DFT results

Crystal, Symmetry, Functional, Remark, Energy of mixing from BaSrTi2O6 and BaSrHf2O6 in the Fm-3m structure [meV/atom]
BaSrHfTiO6, F-43m, PBEsol+U, doubtful: it includes the strain energy of another functional's geometry, 0.203